Calculated properties

Compound; Symmetry; System; Method; Remark; Result
MgScIrNi; F-43m; (110) surface, 11.0 Å film; DFT (PBEsol); -; density of electronic states g(E) within roughly 0.2 eV on either side of the Fermi level 0.502 states/eV per atom
Mg3Y2Sc; P4/mmm; -; DFT-LDA; -; density of electronic states g(E) within roughly 0.2 eV on either side of the Fermi level 1.327 states/eV per atom
Ta₃Mo₅(1 0 0) surface; I4mm; film 4.5 angstroms in thickness; DFT (PBEsol); -; density of electronic states g(E) within roughly 0.2 eV on either side of the Fermi level 1.231 states/eV per atom
Y3CoTe; P21/m; (010) surface, 5.8 Å film; HISS+SOC; -; density of electronic states g(E) within roughly 0.2 eV on either side of the Fermi level 0.703 states/eV per atom
LaIr₂Al₂(1 0 0) surface; P4/nmm; film 12.8 angstroms in thickness; MS-B86bl; -; density of electronic states g(E) within roughly 0.2 eV on either side of the Fermi level 0.567 states/eV per atom
MgTiAuAg(1 1 0) surface; F-43m; film 4.6 angstroms in thickness; DFT (PBEsol); -; density of electronic states g(E) within roughly 0.2 eV on either side of the Fermi level 0.972 states/eV per atom
Ta₂NbGa₂; P4/mbm; -; DFT (r2SCAN); -; density of electronic states g(E) within roughly 0.2 eV on either side of the Fermi level 0.322 states/eV per atom
V₂CrB₆; P6/mmm; -; DFT (PBEsol); -; "density of electronic states g(E) within roughly 0.2 eV on either side of the Fermi level 0.472 states/eV per atom; spin polarization P close to the Fermi level 12.23 %; Hill shear modulus 223.5 GPa; VRH Young's modulus 528.8 GPa; elastic constant C11 693.0 GPa; elastic constant C12 134.1 GPa"
AgBiSTe(1 0 0) surface; P4/nmm; film 7.0 angstroms in thickness; DFT-LDA; -; density of electronic states g(E) within roughly 0.2 eV on either side of the Fermi level 0.148 states/eV per atom
ZrTa5Mo6; Immm; (001) surface, 6.8 Å film; HSE03; -; density of electronic states g(E) within roughly 0.2 eV on either side of the Fermi level 0.880 states/eV per atom
Ni₂Si; P4/nmm; -; DFT-LDA; -; density of electronic states g(E) within roughly 0.2 eV on either side of the Fermi level 0.232 states/eV per atom
PdNi₃; R-3m; -; hybrid DFT (HSE06); -; "density of electronic states g(E) within roughly 0.2 eV on either side of the Fermi level 0.342 states/eV per atom; spin polarization P close to the Fermi level -28.79 %; maximum site-projected spin moment 1.078 μ_B"
Mg₃YSc₃(0001) surface; P6₃/m; film 13.1 angstroms in thickness; hybrid DFT (HSE06); -; density of electronic states g(E) within roughly 0.2 eV on either side of the Fermi level 1.244 states/eV per atom
LaSc₂Ga₂(1 0 0) surface; I4/mmm; film 4.4 angstroms in thickness; r2SCAN+SOC; -; density of electronic states g(E) within roughly 0.2 eV on either side of the Fermi level 1.123 states/eV per atom
D024 ZrPt₃(0001) surface; P6₃/mmc; film 20.8 angstroms in thickness; hybrid DFT (HSE06); -; density of electronic states g(E) within roughly 0.2 eV on either side of the Fermi level 0.150 states/eV per atom
Sc3Pd2In3; P-62m; -; hybrid DFT (HSE06); -; density of electronic states g(E) within roughly 0.2 eV on either side of the Fermi level 0.465 states/eV per atom
Zr₃CAs(1 1 0) surface; Cmcm; film 10.0 angstroms in thickness; DFT (r2SCAN); -; density of electronic states g(E) within roughly 0.2 eV on either side of the Fermi level 0.658 states/eV per atom
CuZn₃Ga(0 1 0) surface; Cmcm; film 5.7 angstroms in thickness; HISS; doubtful; density of electronic states g(E) within roughly 0.2 eV on either side of the Fermi level 0.208 states/eV per atom
Ti₂NbAl₃(1 0 0) surface; Cmmm; film 9.9 angstroms in thickness; MS-PBEl; -; density of electronic states g(E) within roughly 0.2 eV on either side of the Fermi level 0.722 states/eV per atom
Y₂Zn₆Ge₃(10-10) surface; P-62m; film 6.5 angstroms in thickness; r2SCAN+rVV10; -; density of electronic states g(E) within roughly 0.2 eV on either side of the Fermi level 0.407 states/eV per atom
Pt₂Sn(1 0 0) surface; I4/mmm; film 5.9 angstroms in thickness; DFT (PBEsol); -; density of electronic states g(E) within roughly 0.2 eV on either side of the Fermi level 0.587 states/eV per atom
Ti₅NbCo₄(1 1 0) surface; P4/mmm; film 6.3 angstroms in thickness; optB88-vdW; -; "density of electronic states g(E) within roughly 0.2 eV on either side of the Fermi level 0.957 states/eV per atom; spin polarization P close to the Fermi level 3.18 %; maximum site-projected spin moment 0.328 μ_B"
BaRu₂O₆(1 0 0) surface; Pbam; film 6.0 angstroms in thickness; SCAN+rVV10; -; density of electronic states g(E) within roughly 0.2 eV on either side of the Fermi level 0.497 states/eV per atom
MoPt2; Immm; (100) surface, 9.6 Å film; hybrid DFT (HSE06); -; density of electronic states g(E) within roughly 0.2 eV on either side of the Fermi level 0.404 states/eV per atom